Calculated properties

BeCd₄MgS₃Te₃ (space group Cm) by rSCAN (remark: doubtful: it includes the strain energy of another functional's geometry) -> energy of mixing from Cd5BeS3Te3 and Mg5BeS3Te3 in the Cm structure 1.188 meV/atom